Q: What does r2SCAN+rVV10 give for the etch step (*N)2(*NH)SiF + HF(g) + NH3(g) → (*N)(*NH)SiF2 + *NH + NH3(g) (HF breaking the Si-N back bond (to *N), with NH3 as the proton's relay) on β-Si$_{3}$N$_{4}$(0001) (F: 6.0 nm⁻², NH: 6.0 nm⁻²) (1.50 nm² cell) (remark: the product has a lower form)?
A: The new Si-F bond length in the product is 1.59 Å and the new N-H bond length in the product is 1.01 Å.